Computed values

Hf4Si4P2ICl (space group I4mm) by MS2 → density of electronic states g(E) within roughly 0.4 eV on either side of the Fermi level 0.229 states/eV per atom
MoNiP₂ (space group P6₃/mmc, hexagonal) by PBE+rVV10L → density of electronic states g(E) within roughly 0.4 eV on either side of the Fermi level 0.345 states/eV per atom
Al₄Ba (space group I4/mmm, tetragonal), point defect Si_Al (5-fold site), 1 in every 20 substituted by r2SCAN → density of electronic states g(E) within roughly 0.4 eV on either side of the Fermi level 0.284 states/eV per atom
NiB (space group Cmcm, orthorhombic), point defect Cu_Ni, 12.5% Cu-doped by vdW-DF-C09 → density of electronic states g(E) within roughly 0.4 eV on either side of the Fermi level 0.363 states/eV per atom